DFT results

crystal  system  functional  remark  E(pre-reaction complex) − E(empty glass) − E(free molecule) [eV]
vitreous GeS2  reaction S-S + HF → S-F + H-S of one molecule with one S-S bond, at one 2.05 Å bond picked as typical, with the attacked S bonded to 1 S and 1 Ge, and the leaving S to 2 S at an angle of 107° to the bond  PBE0-D3(BJ) on r2SCAN+rVV10 geometries  not checked against measurements; a learned potential made the glass  -0.29
porous OSG low-k dielectric (SiCOH) with Si:CH3 = 3:2 (represented by Si27C18O45H54)  reaction Si-O + NH3 → Si-NH2 + H-O of one molecule with one Si-O bond, scissile bond 1.63 Å, one site picked for low product energy, Si reaction center bound to 3 O and 1 C, departing O bound to 2 Si at 138° from the scissile bond  r2SCAN+rVV10  not checked against measurements; the glass is a bond-switching model  -0.36
OSG network (SiCOH) of composition Si22C22O33H66 with as many CH3 groups as silicon atoms  reaction Si-O + NH3 → Si-NH2 + H-O of one molecule with one Si-O bond, attack at Si bearing 3 O and 1 C, leaving O 2-fold coordinated by Si with a 128° bond angle, one 1.65 Å bond chosen for low TS and product energies  r2SCAN+rVV10  not checked against measurements; the glass is a bond-switching model  -0.26
methyl-terminated OSG (SiCOH) with Me/Si ≈ 0.33 (Si30C10O55H30 cell)  reaction Si-O + HCl → Si-Cl + H-O of one molecule with one Si-O bond, for one 1.62 Å Si–O bond chosen for its low-energy transition state, attacked Si coordinated by 4 O, leaving O by 2 Si, Si–O–Si angle 122°  PBE0-D3(BJ) on r2SCAN+rVV10 geometries  not checked against measurements; the glass is a bond-switching model  -0.42
amorphous TiSi2O6  reaction Ti-O + H2O → Ti-OH + H-O of one molecule with one Ti-O bond, at one 1.8 Å bond picked as typical, with the attacked Ti bonded to 5 O, and the leaving O to 1 Si and 1 Ti at an angle of 123° to the bond  PBE0-D3(BJ) on r2SCAN+rVV10 geometries  not checked against measurements; a learned potential made the glass; other bonds change too; the search is unsure in glasses with a metal  -0.63
amorphous hydrogenated silicon carbonitride (a-SiCN:H) containing 39 at.% hydrogen (Si36N22C28H54 model)  reaction Si-C + H2O → Si-OH + H-C of one molecule with one Si-C bond, site selected as typical, Si–C distance 1.9 Å, first shell of 1 N and 3 C for the attacked Si, 1 H and 3 Si for the leaving C, Si–C–neighbor angles 104°, 110°, 121°  PBE0-D3(BJ) on r2SCAN+rVV10 geometries  not checked against measurements; the glass is a bond-switching model  0.06
amorphous CaMgSi2O6  reaction Ca-O + H2O → Ca-OH + H-O of one molecule with one Ca-O bond, at one 2.24 Å bond picked for a low transition state, with the attacked Ca bonded to 5 O, and the leaving O to 1 Si, 1 Mg and 1 Ca at angles of 99° and 107° to the bond  rev-vdW-DF2 on r2SCAN+rVV10 geometries  not checked against measurements; a learned potential made the glass; other bonds change too; the search is unsure in glasses with a metal  -0.58
Si32P4O74 supercell representing PSG with Si/P = 8  reaction P=O + NH3 → P(NH2)-OH of one molecule with one P=O bond, at one 1.45 Å bond picked for a low transition state and for a low product, with the attacked P bonded to 4 O, and the double bond's O to 1 P  r2SCAN on r2SCAN+rVV10 geometries  not checked against measurements; the glass is a bond-switching model; other bonds change too  -0.51